Q: What does r2SCAN+rVV10 give for a free-standing (001) slab of tetragonal (P42/nmc) ZrO₂ with 6 cation layers (Miller indices referred to a 3.6 × 3.6 × 5.2 Å cell, 4 H₂O adsorbed per 26 Å² surface cell on each side) (remark: not checked against measurements; it may have no barrier to the lower form; only metastable)?
A: The surface stress along the 5.08 Å cell edge (tensile positive) is -0.99 N/m, the surface stress component perpendicular to the 5.08 Å axis (positive in tension) is -0.98 N/m and the magnitude of the surface shear stress along the 5.08 Å cell edge is 1.29 N/m.